Calculated properties

compound  case  functional  remark  work function Φ [eV]
3R-niobium disulfide  sheet, thickness of 3 layers  PBE+D3(BJ)  -  6.10
TaTe4 (tantalum tetratelluride)  (110) film, slab thickness of about 9 Å  HSE06 hybrid DFT  doubtful  4.04